Calculated properties

r2SCAN with spin–orbit coupling predicts that Sn2P2Se6 (Pc) has a valence-band spin-splitting energy of 20 meV and a spin-orbit-induced spin splitting in the conduction band of 24 meV.